Computed values

According to r2SCAN+rVV10, the etch step (*Ge)2GeF2 + Cl(g) → (*Ge)GeClF2 + *Ge• (Cl• breaking the Ge-Ge back bond; once the site has reacted with 1 F2) on Ge(100)(2×1)-F, one F atop each dimer atom (1.28 nm² slab cell) (remark: its electronic state is in doubt) has a new Ge–Cl bond length in the product of 2.12 Å.